With DFT (r2SCAN), we obtain for a neutral Si-on-Pd antisite in HfPd2Si2 [I4/mmm] (25-atom cell) a density of states N(E) averaged over approximately E<sub>F</sub> ± 0.4 eV of 0.331 states/eV per atom.
Calculations on YNb2Ge2 [Fmmm] with DFT-PBEsol (remark: doubtful: it relaxed to a cell whose proportions differ from the given one's by over 8%) yield a density of states N(E) averaged over approximately E<sub>F</sub> ± 0.4 eV of 0.335 states/eV per atom.
Calculations on Zn<sub>Pd</sub> in MnPd<sub>2</sub>Ga [P4/mmm] (1 in 16) with BEEF-vdW yield a density of states N(E) averaged over approximately E<sub>F</sub> ± 0.4 eV of 0.546 states/eV per atom, a spin polarization ratio near the Fermi energy of -55.24 %, a total magnetic moment per cell of 32.37 μB and a largest atomic spin magnetic moment of 3.782 μB.
Calculations on WSiC<sub>2</sub> [R3m] with TM yield a density of states N(E) averaged over approximately E<sub>F</sub> ± 0.4 eV of 0.364 states/eV per atom.
Calculations on Mn<sub>2</sub>ZnGa<sub>9</sub> [Cm] (close pair) with DFT (r2SCAN) yield a density of states N(E) averaged over approximately E<sub>F</sub> ± 0.4 eV of 0.456 states/eV per atom, a spin polarization ratio near the Fermi energy of -37.97 %, a total magnetic moment per cell of 11.85 μB and a largest atomic spin magnetic moment of 3.147 μB.
With DFT-PBEsol, we obtain for a neutral Mo vacancy in Mo2VO6 [P42/mnm] (36-atom cell) (remark: doubtful: the cell isn't fully relaxed) a density of states N(E) averaged over approximately E<sub>F</sub> ± 0.4 eV of 0.406 states/eV per atom, a spin polarization ratio near the Fermi energy of 15.17 %, a total magnetic moment per cell of 2.093 μB and a largest atomic spin magnetic moment of 0.849 μB.
With HSE06+D3(BJ), we obtain for S<sub>Se</sub> (next to 2 Ti and 1 Zr) in ordered Zr<sub>0.5</sub>Ti<sub>0.5</sub>Se<sub>2</sub> [P2/m] (1 in 16) a density of states N(E) averaged over approximately E<sub>F</sub> ± 0.4 eV of 0.080 states/eV per atom.
With DFT (r2SCAN), we obtain for Ba<sub>3</sub>Au<sub>4</sub> [R-3] a density of states N(E) averaged over approximately E<sub>F</sub> ± 0.4 eV of 0.559 states/eV per atom.
With r2SCAN+rVV10, we obtain for epsilon-Fe a density of states N(E) averaged over approximately E<sub>F</sub> ± 0.4 eV of 1.202 states/eV per atom.
With HSEsol, we obtain for L12 CrPt<sub>3</sub> (remark: doubtful: the cells may be in different spin or electronic states, so their differences needn't come from the stated change) a density of states N(E) averaged over approximately E<sub>F</sub> ± 0.4 eV of 0.911 states/eV per atom and a spin polarization ratio near the Fermi energy of 42.29 %.
Calculations on neutral O<sub>i</sub> in CaTi<sub>2</sub>IrO<sub>8</sub> [Cmmm] (24-atom cell) with OFR2 yield a density of states N(E) averaged over approximately E<sub>F</sub> ± 0.4 eV of 0.425 states/eV per atom.
With DFT-PBEsol, we obtain for Co<sub>Ni</sub> (site 2 of 3) in MgHf<sub>2</sub>Ni<sub>9</sub> [C2/m] (1 in 27) a density of states N(E) averaged over approximately E<sub>F</sub> ± 0.4 eV of 1.015 states/eV per atom, a spin polarization ratio near the Fermi energy of -15.76 % and a largest atomic spin magnetic moment of 1.573 μB.